DFT results

| formula | system | functional | remark | E_bind (> 0 if bound) relative to interstitial F 7.0 Å into amorphous InGaZnO4, EF at VBM (a-InGaZnO4) [eV] |
|---|---|---|---|---|
| N on O's site with added F near the interface of amorphous SiO2 on amorphous InGaZnO4 (model 2) | 6.4 Å into the amorphous InGaZnO4 from interface 1 | HSE06 | one site in one model; includes a wider rearrangement of the stack; an unsure charge correction; a nearby site is lower; a lower state of another sort isn't counted; not checked against measurements | 0.74 |